DFT results

| compound | symmetry | system | functional | remark | electron-phonon resistivity at 300 K [μΩ-cm] |
|---|---|---|---|---|---|
| TiVMoCo | F-43m | - | r²SCAN | - | 22 |
| Sc3ZnO | Pm-3m | - | r²SCAN | - | 24 |
| MgMoTi2 | P4/mmm | - | GGA-PBEsol | - | 53 |
| TaTiZn4 | P4/mmm | - | r²SCAN | - | 12 |
| CN2Nb3Ti | Immm | - | r²SCAN | - | 50 |
| CN3V4 | Cmm2 | on the lattice of Ta4CN3 | GGA-PBEsol | - | 89 |
| TiRuRhIn | F-43m | - | r²SCAN | doubtful | 20 |
| Nb2PtSi2 | Immm | on the lattice of Nb2NiSi2 | r²SCAN | - | 18 |
| Au2BaMg2 | I4/mmm | - | r²SCAN | - | 15 |
| CuNiSn4 | P4/mmm | - | r²SCAN | - | 11 |
| Ta6CN2 | P312 | - | r²SCAN | - | 24 |
| TaIrSi2 | Pmc21 | - | r²SCAN | - | 89 |
| ScHfCo4 | F-43m | - | GGA-PBEsol | - | 35 |
| Ag7Cu | Fm-3m | - | r²SCAN | - | 2 |
| Ag2AlY | P6_3/mmc | - | GGA-PBEsol | - | 23 |
| InMgPt | F-43m | - | GGA-PBEsol | - | 6 |
| C2GeV4Zn | P-6m2 | - | r²SCAN | - | 57 |
| Al5CuTi4 | P-6m2 | - | r²SCAN | - | 44 |
| CaNiRuGe2 | I-4m2 | - | GGA-PBEsol | - | 16 |
| HfN6Nb2Ti3 | P312 | on the lattice of HfNb2Mo3N6 | GGA-PBEsol | - | 25 |
| AuNi5Sn2 | I4/mmm | - | GGA-PBEsol | - | 21 |
| Co3NiRu2Ta2 | C2/m | - | r²SCAN | - | 19 |
| NbVB2 | Amm2 | - | r²SCAN | - | 12 |
| PtSi2 | Fm-3m | - | r²SCAN | - | 22 |